First-principles data

Calculations on SnHg2Zn2S5 [C2221] with r²SCAN yield a density of 5.493 g/cm³, a mean distance to the nearest neighbour of 2.447 Å, a lattice constant a of 5.903 Å, a lattice constant b of 28.24 Å, a lattice constant c of 5.882 Å and a mean distance from the Sn site to its 4 nearest neighbours of 2.765 Å.
Calculations on Hf$_7$Mo [I4/mmm] with r²SCAN yield a density of 13.28 g/cm³, a mean distance to the nearest neighbour of 2.956 Å, a lattice constant a of 4.856 Å, a lattice constant c of 14.27 Å and a mean distance from the Hf site to its first shell of neighbours of 3.165 Å.
With GGA-PBEsol, we obtain for Fe$_4$MnPdPt$_4$Ni$_2$ [P4mm] a density of 13.67 g/cm³, a mean distance to the nearest neighbour of 2.572 Å, a lattice constant a of 2.677 Å, a lattice constant c of 21.73 Å and a mean distance from the Pd site to its 12 nearest neighbours of 2.701 Å.
With HSE, we obtain for K$_2$HgTiSe$_4$ [I$\bar{4}$2m] a density of 4.752 g/cm³, a mean distance to the nearest neighbour of 2.671 Å, a lattice constant a of 8.233 Å, a lattice constant c of 6.625 Å and a mean distance from the Ti site to its 4 nearest neighbours of 2.409 Å.
With r²SCAN, we obtain for Ta$_2$MoSiC$_4$ [P3m1] a density of 8.595 g/cm³, a mean distance to the nearest neighbour of 1.982 Å, a lattice constant a of 3.272 Å and a mean distance from the Ta site to its 4 nearest neighbours of 2.063 Å.
Calculations on Au$_4$Sn$_2$BiSb [Cccm] with GGA-PBEsol yield a density of 12.16 g/cm³, a mean distance to the nearest neighbour of 2.807 Å, a lattice constant a of 7.923 Å, a lattice constant b of 11.34 Å and a lattice constant c of 8.243 Å.
With HSE, we obtain for Cu$_3$VSe$_2$Te$_2$ [R3m] a density of 5.525 g/cm³, a mean distance to the nearest neighbour of 2.411 Å, a lattice constant a of 8.235 Å and a lattice constant c of 20.10 Å.
Calculations on LaRuSn [P4/nmm] with r²SCAN yield a density of 7.840 g/cm³, a mean distance to the nearest neighbour of 2.844 Å, a lattice constant a of 4.608 Å, a lattice constant c of 7.154 Å and a mean distance from the Sn site to its 4 nearest neighbours of 2.709 Å.
With GGA-PBEsol, we obtain for AgBiF$_4$ [Pmn2$_1$] a density of 7.675 g/cm³, a mean distance to the nearest neighbour of 2.347 Å, a lattice constant a of 3.683 Å, a lattice constant b of 6.416 Å, a lattice constant c of 7.195 Å and a mean distance from the Bi site to its 6 nearest neighbours of 2.382 Å.
Calculations on MoRh$_2$ [I4/mmm] with r²SCAN yield a density of 11.67 g/cm³, a mean distance to the nearest neighbour of 2.681 Å, a lattice constant a of 2.747 Å, a lattice constant c of 11.38 Å and a mean distance from the Mo site to its 12 nearest neighbours of 2.703 Å.
Calculations on C7H7NO3Te [P-1] with HSE06+D3 yield a density of 2.252 g/cm³, a mean distance to the nearest neighbour of 1.220 Å, a lattice constant a of 6.437 Å, a lattice constant b of 7.680 Å, a lattice constant c of 8.459 Å and a mean distance from the Te site to its first shell of neighbours of 1.863 Å.
Calculations on PtS [Fm$\bar{3}$m] with r²SCAN yield a density of 11.93 g/cm³, a mean distance to the nearest neighbour of 2.510 Å, a lattice constant a of 5.019 Å and a shortest distance from Pt to another atom of 2.510 Å. As measured, PtS (cooperite, tetragonal, P42/mmc) has a density of 10.04 g/cm³.
With r²SCAN, we obtain for PdHg$_2$Zn$_2$ [R$\bar{3}$m] a density of 12.28 g/cm³, a mean distance to the nearest neighbour of 2.689 Å, a lattice constant a of 4.512 Å, a lattice constant c of 14.69 Å and a mean distance from the Hg site to its 14 nearest neighbours of 3.040 Å.
With HSE, we obtain for Ca$_2$LaNbO$_6$ [C2/m] a density of 4.762 g/cm³, a mean distance to the nearest neighbour of 2.097 Å, a lattice constant a of 9.943 Å, a lattice constant b of 5.895 Å, a lattice constant c of 5.786 Å and a β of the conventional cell of 123.0 °.
Calculations on Cu$_5$Ni [P4/mmm] with GGA-PBEsol yield a density of 9.339 g/cm³, a mean distance to the nearest neighbour of 2.493 Å, a lattice constant a of 2.513 Å, a lattice constant c of 10.60 Å and a mean distance from the Cu site to its 12 nearest neighbours of 2.512 Å.
Calculations on WReS2Te2 [P-3m1] with r²SCAN+D3(BJ) yield a density of 9.161 g/cm³, a mean distance to the nearest neighbour of 2.564 Å, a lattice constant a of 3.269 Å, a lattice constant c of 27.01 Å and a mean distance from the Re site to its 6 nearest neighbours of 2.700 Å.
Calculations on SnPSe$_2$ [P2$_1$/m] with GGA-PBEsol yield a density of 5.197 g/cm³, a mean distance to the nearest neighbour of 2.524 Å, a lattice constant a of 4.306 Å, a lattice constant b of 3.902 Å, a lattice constant c of 11.70 Å and a β of the conventional cell of 90.68 °.
With GGA-PBEsol, we obtain for KCu2AsO4 [I222] a density of 4.581 g/cm³, a mean distance to the nearest neighbour of 1.914 Å, a lattice constant a of 5.256 Å, a lattice constant b of 5.913 Å, a lattice constant c of 7.117 Å and a mean distance from the Cu site to its 4 nearest neighbours of 2.226 Å.
Calculations on CsCl-type CdLa [Pm$\bar{3}$m] with r²SCAN yield a density of 6.865 g/cm³, a mean distance to the nearest neighbour of 3.405 Å, a lattice constant a of 3.932 Å and a mean distance from the Cd site to its 8 nearest neighbours of 3.405 Å. Measurements on it find a = 3.9 Å (B2 (CsCl type)).
Calculations on CoPtNiSi6 [P3m1] with r²SCAN yield a density of 6.468 g/cm³, a mean distance to the nearest neighbour of 2.308 Å, a lattice constant a of 3.838 Å, a lattice constant c of 9.685 Å and a mean distance from the Pt site to its 8 nearest neighbours of 2.469 Å.
Calculations on MnGeSe$_4$ [P2/m] (AFM stacking of FM (010) layers) with rev-vdW-DF2 yield a density of 5.646 g/cm³ and a mean distance to the nearest neighbour of 2.478 Å.
Calculations on CsRbPdSi$_2$ [P3m1] with GGA-PBEsol yield a density of 3.037 g/cm³, a mean distance to the nearest neighbour of 2.721 Å, a lattice constant a of 6.001 Å, a lattice constant c of 6.680 Å and a mean distance from the Si site to its first shell of neighbours of 2.128 Å.
With r²SCAN, we obtain for TaCr$_2$Mo$_8$ [C2/m] a density of 10.51 g/cm³, a mean distance to the nearest neighbour of 2.649 Å, a lattice constant a of 12.86 Å, a lattice constant b of 4.398 Å, a lattice constant c of 6.795 Å and a β of the conventional cell of 120.1 °.
Calculations on BaSb$_2$O$_6$ [C2/c] with r²SCAN yield a density of 5.695 g/cm³, a mean distance to the nearest neighbour of 2.067 Å, a lattice constant a of 7.670 Å, a lattice constant b of 18.36 Å, a lattice constant c of 5.506 Å and a β of the conventional cell of 134.1 °.
Calculations on Pd3Cu4 [Immm] with GGA-PBEsol yield a density of 10.62 g/cm³, a mean distance to the nearest neighbour of 2.577 Å, a lattice constant a of 2.743 Å, a lattice constant b of 3.459 Å, a lattice constant c of 18.89 Å and a mean distance from the Cu site to its 12 nearest neighbours of 2.628 Å.
With r²SCAN, we obtain for zincblende Si$_{0.5}$Ge$_{0.5}$ [F$\bar{4}$3m] a density of 3.926 g/cm³, a mean distance to the nearest neighbour of 2.401 Å, a lattice constant a of 5.544 Å and a mean distance from the Si site to its 4 nearest neighbours of 2.401 Å.
With GGA-PBEsol, we obtain for Sc3RuRh2Ga3 [P-62m] a density of 7.458 g/cm³, a mean distance to the nearest neighbour of 2.651 Å, a lattice constant a of 7.278 Å, a lattice constant c of 3.159 Å and a mean distance from the Rh site to its 9 nearest neighbours of 2.719 Å.
With r²SCAN, we obtain for Rb$_2$PbHfSe$_4$ [P$\bar{1}$] (atomic ordering with P$\bar{1}$ symmetry) a density of 5.969 g/cm³, a mean distance to the nearest neighbour of 2.887 Å, a lattice constant a of 8.622 Å, a lattice constant b of 9.280 Å and a lattice constant c of 10.98 Å.
With r²SCAN, we obtain for K$_2$CuAuI$_6$ [I4/mmm] a density of 4.647 g/cm³, a mean distance to the nearest neighbour of 2.905 Å, a lattice constant a of 8.140 Å, a lattice constant c of 11.87 Å and a mean distance from the I site to its first shell of neighbours of 2.798 Å.
With r²SCAN, we obtain for TiNb$_{15}$ [Pm$\bar{3}$m] (+0.8% equibiaxial strain in (110)) a density of 8.297 g/cm³, a mean distance to the nearest neighbour of 2.837 Å, a shortest distance from Ti to its first shell of neighbours of 2.860 Å, a longest distance from Ti to its first shell of neighbours of 2.889 Å and a strain normal to the (110) plane of -1.165 %.
With GGA-PBEsol, we obtain for NbCo$_2$Cu [I4/mmm] a density of 9.472 g/cm³, a mean distance to the nearest neighbour of 2.523 Å, a lattice constant a of 3.817 Å and a mean distance from the Nb site to its 12 nearest neighbours of 2.582 Å.
Calculations on Y2Zr2Rh3 [R-3m] with r²SCAN yield a density of 7.438 g/cm³, a mean distance to the nearest neighbour of 2.823 Å, a lattice constant a of 4.597 Å, a lattice constant c of 24.49 Å and a mean distance from the Zr site to its 7 nearest neighbours of 2.799 Å.